Simulation summary

* Pt in place of one Ti atom 4.2 Å below the TiN(100) surface: rev-vdW-DF2 height of Pt relative to the top atomic plane of the clean surface -4.42 Å, Δr(Pt) relative to the lattice site 0.18 Å, d_min(Pt–N) 2.13 Å, d_min(Pt–Ti) 2.90 Å, Pt Bader charge 0.41 e, largest atomic displacement in the host lattice 0.31 Å